Simulation summary

cubic perovskite SrFeO3, vanadium dopant on an iron site, 1-in-7 replacement; PBEsol+DMFT; largest paramagnetic-state d-shell local moment at long times: 3.841 μB; largest instantaneous d-shell magnetic moment: 3.989 μB
CeCuOTe(100) (P4/nmm, #129), 8.1-Å-thick slab; TASK; ionisation energy: 2.02 eV
LaZrAs (P4/nmm, #129), neutral lanthanum antisite on the zirconium site, cell size N_atoms = 24; TM; density of electronic states g(E) within roughly 0.4 eV on either side of the Fermi level: 0.922 states/eV per atom
Ca4MoW2SeO16 (P2, #3); HLE17; hole effective mass mh* harmonically averaged over directions: 3.051 m0
CsNa2H3 (Immm), neutral H vacancy (4-fold site), 30-atom cell; r²SCAN+D4; total spin magnetic moment of the cell: 1 μB; maximum atom-resolved spin moment: 0.018 μB
MnAuZn2 (I-4m2); HSE12s; density of electronic states g(E) within roughly 0.2 eV on either side of the Fermi level: 0.246 states/eV per atom; spin polarization P close to the Fermi level: -12.79 %; maximum atom-resolved spin moment: 4.512 μB
Ni2PTe2 (P63/mmc, #194), platinum dopant on a nickel site, 1-in-12 replacement; vdW-DF2 (remark: doubtful: it includes the strain energy of another functional's geometry); substitutional energy: -0.04 eV
Na2Te3Mo3O16 (C2, #5), neutral missing oxygen atom (site 3 of 8), cell size N_atoms = 24; DFT-HSE06 (remark: doubtful: the result may have an error that comes from the set-up or the analysis); maximum atom-resolved spin moment: 0.508 μB
BaSrBiAt(11-20) (R3m, #160), 7.5-Å-thick slab; DFT-HSE06; ionisation energy: 3.53 eV
Ge2Si9C (Cm, #8), neutral missing silicon atom (site 5 of 5), relative to the pure elements, supercell of 36 atoms; optB88-vdW (remark: doubtful: it includes the strain energy of another functional's geometry); formation enthalpy: 1.71 eV
Zr2V3Cr (R-3m, #166); HSEsol; density of electronic states g(E) within roughly 0.4 eV on either side of the Fermi level: 0.768 states/eV per atom
KNOF2(100) (Pnma, #62), 10.3-Å-thick slab; DFT-HSE06; theoretical minimum vertical band gap: 4.965 eV
InGa4AlAs5N (P3); MS2 (remark: doubtful: it includes the strain energy of another functional's geometry); mixing enthalpy with respect to P3 InGa4AlN6 and P3 InGa4AlAs6: 77.19 meV atom⁻¹
bcc Fe (Im-3m, #229), substitutional tantalum, 12.5% Ta doping; DFT-PBEsol; lattice parameter along the a axis: 2.859 Å; mean dopant-site bond length (CN = 8): 2.476 Å; ΔV/V (per-atom volumes): 7.889 %
SrSnO3(110) (Cmcm, #63), 9.2-Å-thick slab; DFT-r2SCAN; specific surface energy: 1.24 J/m2
MgPb2SSe2(010) (Imm2, #44), 11.8-Å-thick slab; HISS (remark: doubtful: it includes the strain energy of another functional's geometry); specific surface energy: 0.11 J/m2
MnFePt2Ni12 (P4/mmm); DFT-PBEsol; density of electronic states g(E) within roughly 0.4 eV on either side of the Fermi level: 1.319 states/eV per atom; spin polarization P close to the Fermi level: -38.51 %; maximum atom-resolved spin moment: 3.221 μB
Ca3Pd2As4 (C2/m, #12); r²SCAN+SOC (remark: doubtful); density of electronic states g(E) within roughly 0.4 eV on either side of the Fermi level: 0.323 states/eV per atom
moncheite (PtTe2), calcium dopant on a platinum site, 1-in-18 replacement; DFT-r2SCAN (remark: doubtful); substitutional energy: -1.16 eV
AgZn7Ga4 (P-3m1), neutral Zn vacancy (site 2 of 4), 48-atom cell; DFT-r2SCAN; mean outward relaxation of the nearest neighbours around the defect: -0.049 Å; largest displacement of a host atom: 0.136 Å
CeSnBi2 (C2/m, #12); DFT-PBEsol; atomic volume: 27.5 A^3/atom
Hf3Ge2 (P4/mbm, #127), beryllium dopant on a germanium site, 1-in-12 replacement; optB86b-vdW; density of electronic states g(E) within roughly 0.4 eV on either side of the Fermi level: 0.695 states/eV per atom
Mg2Al2S2Se3, neutral missing selenium atom (3-fold site) in a sheet, cell size N_atoms = 36; DFT-HSE06; theoretical largest gap near EF: 1.025 eV; theoretical HOMO-LUMO energy gap ΔEHL: 1.025 eV
ordered CdS0.5Se0.5(110) (I-42d, #122), 4.2-Å-thick slab; DFT-PBEsol; ionisation energy: 5.84 eV